Cs₂Li₁₄Pb₃O₁₄ [No. 71]
functional: DFT (r2SCAN)
C44: 43.9 GPa
C55: 58.2 GPa
C66: 42.3 GPa